HN(CH3)2 on the Hf/N-terminated (100) surface of HfN / rev-vdW-DF2 (remark: the program warned about an electronic state) / d(N_ads–Hf_surf), shortest 2.43 Å / internal C-N bond length of the adsorbate 1.48 Å
gaseous MoCp2(NH2)2, name: diamidobis(cyclopentadienyl)molybdenum / ωB97M-V//ωB97X-D3(BJ) / molybdenum 4d content of the orbital vacated by vertical electron removal 77 % / carbon 2p content of the orbital vacated by vertical electron removal 15 % / hydrogen 1s content of the orbital vacated by vertical electron removal 4 % / RMS radius of the orbital vacated by vertical ionization 1.6 Å